DFT results

Crystal	Symmetry	Case	Theory	Remark	Principal ⁴⁷Ti hyperfine value (smallest in size) [MHz]	Principal ⁴⁷Ti hyperfine value (middle in size) [MHz]	Principal ⁴⁷Ti hyperfine value (largest in size) [MHz]	Core-polarization part of the isotropic ⁴⁷Ti hyperfine coupling [MHz]
wurtzite AlN	P63mc	Si on Al's site next to Ti on Al's site, charge -1, spin 3/2, about C1 symmetry, nucleus: Ti with 4 N at 2.07 to 2.24 Å, part of the defect and with the most spin	DFT-HSE06	transition-metal guests' couplings missed their lab check; much of the isotropic part may be the PAW potential's error; the orbital term is left out, and may be large	7.04	11.0	14.0	31.5
tetragonal SrTiO3	-	Re incorporated on the Ti sublattice, charge 0, spin 3/2, about C4h symmetry, nucleus: Ti with 6 O at 1.93 to 1.96 Å, 3.92 Å from the atom with the most spin, mean of 6 alike	DFT-HSE06	hardly checked against measurements for such a metal; much of the isotropic part may be the PAW potential's error; some of the distortion may be the host's own; the orbital term is left out, and may be large	0.93	1.28	1.29	0.83